Q: What does hybrid DFT (HSE06) give for neutral interstitial zirconium (Zr_i) in GaZnZr4 in I422, no. 97 (periodic cell with 24 atoms)?
A: The density of states within about 0.4 eV of the Fermi level is 0.638 states/eV per atom.

Task: estimate the DFT (r2SCAN) result for a neutral cobalt antisite on the palladium site (CoPd) in PdCoO3 in R-3, no. 148 (periodic cell with 40 atoms) (remark: doubtful: the cells may be in different spin or electronic states, so their differences needn't come from the stated change).
Answer: density of states within about 0.4 eV of the Fermi level 0.422 states/eV per atom and net spin moment of the cell 9 μB